Simulation summary

r2SCAN predicts that Li_{Hg} (site 1 of 8) in Hg2SeTe in R3m (doped with 4.17% lithium) has a lattice constant a of 4.495 angstrom, a unit-cell edge length c of 88.17 angstrom, an average nearest-neighbor distance at the 4-coordinate dopant site of 2.619 angstrom and a per-atom volume change ΔV/V0 of -0.992 %.